DFT results

Formula & Space group & System & Functional & Result \\
\hline
Ta$_{3}$GeC$_{2}$ & #194 & - & r2SCAN & magnetic moment 0.00 μ_B/atom \\
PbNi$_{2}$V$_{2}$O$_{8}$ (lead nickel vanadate) & #110 & - & r²SCAN+U & bulk modulus 95 GPa \\
SrPrCuSe3 & Pnma & - & the study of doping limits (r²SCAN, against HSE06's band edges) & n-type pinning energy below the CBM 0.36 eV; p-type doping limit above the VBM 0.36 eV \\
CdSnSbAs & #9 & - & r²SCAN+rVV10 & formation energy per atom -0.11 eV atom⁻¹ \\
Sr$_{2}$HfS$_{4}$ & #55 & - & r2SCAN & bulk modulus 58 GPa \\
TiSnO$_{4}$ & #113 & - & r²SCAN+U & bulk modulus 220 GPa \\
ScNb$_{3}$C$_{4}$ & #65 & - & r2SCAN & elongation of the equilibrium crystal habit 1.03; flatness of the Wulff polyhedron 1.01; weighted surface energy γ̄ (Wulff shape) 1.544 J/m2; ΔE$_{f}$ (5 nm particle) -0.566 eV atom⁻¹; Wulff shape sphericity Ψ 0.81 \\
Ca$_{2}$Rh$_{3}$Si$_{5}$ & #15 & - & r2SCAN & theoretical band-gap energy 0.00 eV \\
Magnéli phase V$_{5}$O$_{9}$ & - & - & r²SCAN+U & ρ 4.67 g/cm^3; E$_{compound}$ − E$_{competing}$ phases 1 meV atom⁻¹; DOS at E$_{F}$ 0.12 per eV per atom \\
SrZn(CO$_{3}$)$_{2}$ & #148 & - & r2SCAN & cell volume per atom 11.6 Å3/atom \\
SrScBi & #139 & - & r²SCAN+rVV10 & ρ 6.02 g/cm^3; E$_{coh}$ per atom 3.73 eV atom⁻¹; DOS at E$_{F}$ 0.658 per eV per atom \\
L12 Cu$_{3}$Ag & #221 & interstitial P (P$_{\mathrm{i}}$) & r2SCAN & E$_{b}$ of one added P atom -0.36 eV; excess volume of the cell with one added P atom over the pristine cell 19.0 Å^3; change in total magnetization of the cell upon insertion of one P atom 0.00 Bohr magnetons \\